Calculated properties

HSE06@PBE run on wurtzite zinc(II) sulfide (No. 186), uniaxial strain ε = +3% along [1-100] finished: calculated smallest valence-to-conduction band gap at the same k-point = 3.080 eV; vs experiment: unstrained ZnS (2H, P63mc): band gap = 3.91 eV (2 K, gap at Gamma)
SevenNet-l3i5 (machine-learned potential) run on Li2LuCl5 (No. 87) finished: lowest q = 0 optical phonon frequency ν_opt (minus sign if imaginary) = -31.55 cm-1
PBEsol run on cubic perovskite CaNbO3 (No. 221) finished: DOS within ~0.2 eV of E_F = 0.234 states/eV per atom, shear modulus (VRH average) = 66.48 GPa, Hill Young's modulus E_H = 178.9 GPa, c11 = 391.8 GPa, c12 = 93.37 GPa, c44 = 36.00 GPa
HSE06 run on HfAsI (No. 156), biaxial ε_∥ = -1%, (0001) plane finished: calculated smallest valence-to-conduction band gap at the same k-point = 2.542 eV